Q: What does HSE06 give for a barium vacancy (VBa) in Ba3P2Se8 (space group P2_1/c, No. 14) (on the 4e position, fractional coordinates 0.42, 0.52, 0.33)?
A: The (0/-2) transition level above the valence band is 0.63 eV and the (0/-2) transition level below the conduction band is 1.41 eV.